Calculated properties

| compound | symmetry | system | method | remark | ¹⁷⁷Hf Fermi contact hyperfine interaction [MHz] | dipolar ¹⁷⁷Hf hyperfine coupling constant T (A∥ = a_iso + 2T) [MHz] |
|---|---|---|---|---|---|---|
| monoclinic hafnium oxide | P21/c | La incorporated on the Hf sublattice paired with Li at an interstitial site (La_Hf–Li_i), charge +2, spin 1, about C1 symmetry, nucleus: Hf with 7 O at 2.04 to 2.20 Å and 1 Li at 2.51 Å, 2.08 Å from the atom with the most spin | PBEsol on HSE06 geometries | the isotropic part lacks core polarization | -9.01 | 0.22 |